{"formula": "TiSi2C3", "sg": "Imm2, no. 44", "xc": "LAK", "remark": "doubtful: it includes the strain energy of another functional's geometry", "enthalpy of formation [eV/atom]": -0.2}
{"formula": "Y10ZnIn", "sg": "I4/mmm", "xc": "DFT-LDA", "enthalpy of formation [eV/atom]": -0.1}